compound & space group & method & L* & a* coordinate in CIELAB color space & CIE b* & chroma C* \\
\hline
TmMg2 & P63/mmc & r²SCAN & 76 & 4 & -9 & 10 \\
ScMg2Sn2 & Cmcm & r²SCAN & 85 & 1 & 1 & 1 \\
MgIrAl & P$\bar{6}$2m, no. 189 & r²SCAN & 83 & -3 & 3 & 4 \\
Y$_{2}$NiCu$_{3}$Ga$_{4}$ & P$\bar{4}$m2, no. 115 & r²SCAN & 78 & 5 & 7 & 9 \\
Y$_{3}$RuAl$_{3}$Si$_{2}$ & P$\bar{6}$2m, no. 189 & r²SCAN & 74 & 2 & -4 & 5 \\
La3Y2TaN6 & C2/m & r²SCAN & 52 & -9 & -7 & 11 \\
Sr2FeSnO6 & P4/mmm & r2SCAN+U & 42 & 4 & -11 & 11 \\
ZrTa$_{2}$Nb$_{6}$ & C2/m, no. 12 & r²SCAN & 77 & 4 & 0.00 & 4 \\
Sc$_{3}$CoRh$_{2}$ & P4/mmm, no. 123 & r²SCAN & 71 & 5 & 3 & 6 \\
LaPd$_{4}$Bi & F$\bar{4}$3m, no. 216 & r²SCAN & 77 & -1 & 0.00 & 1 \\
Hf$_{4}$Ni$_{3}$P$_{8}$ & P$\bar{4}$m2, no. 115 & r²SCAN & 77 & 1 & 3 & 3 \\
Y$_{2}$TeS & R3m, no. 160 & r2SCAN+rVV10 & 71 & 5 & 27 & 28 \\
fcc Co & - & r²SCAN & 84 & -5 & 10 & 11 \\
PtAg2Au6 & C2/m & r²SCAN & 81 & 2 & 6 & 7 \\
La$_{3}$MgCo & C2/m, no. 12 & r²SCAN & 82 & 0.00 & 0.00 & 0.00 \\
ZrPtGe & Pnma, no. 62 & r²SCAN & 76 & 3 & 1 & 3 \\
AuIn$_{8}$Bi$_{2}$ & C2/m, no. 12 & r²SCAN & 89 & 1 & 1 & 1 \\
HfZrMoNi & F$\bar{4}$3m, no. 216 & r²SCAN & 79 & 1 & 5 & 5 \\
RhZn$_{3}$Ga & P2$_{1}$3, no. 198 & r²SCAN & 79 & 1 & -2 & 3 \\
Ti$_{3}$Cu$_{3}$Ga$_{2}$ & Pmmm, no. 47 & r²SCAN & 76 & 0.00 & 6 & 6 \\
La$_{6}$In$_{5}$Ge & Cmmm, no. 65 & r²SCAN & 82 & -1 & 3 & 3 \\
Mg$_{6}$AgSn$_{5}$ & Cmmm, no. 65 & r²SCAN & 89 & 5 & 0.00 & 5 \\
Mg$_{2}$HfTaN$_{4}$ & P2/m, no. 10 & r²SCAN & 41 & -1 & -20 & 20 \\
SrIrZn & Imma, no. 74 & r²SCAN & 80 & -1 & 11 & 11 \\